With MS1, we obtain for tetragonal Pt5Li [P4/mmm] a D(E) averaged from about 0.2 eV below to about 0.2 eV above E_F of 1.299 states/eV per atom.
Calculations on tetragonal Zn2YSnN [P4/mmm] (keeping the Mg2YSnN lattice) with DFT-r2SCAN yield a D(E) averaged from about 0.2 eV below to about 0.2 eV above E_F of 0.136 states/eV per atom, a Drude ħω_p (rms average over x, y and z) of 3.453 eV, an unscreened plasma energy in the basal plane of 3.873 eV, an intraband plasma energy for polarisation parallel to the c axis of 2.400 eV, a direction-averaged resistivity scaling figure of merit (ρ_0λ) of 35.95 10⁻¹⁶ Ω m² and an in-plane ρ_0 × λ (⊥ c) of 28.60 10⁻¹⁶ Ω m².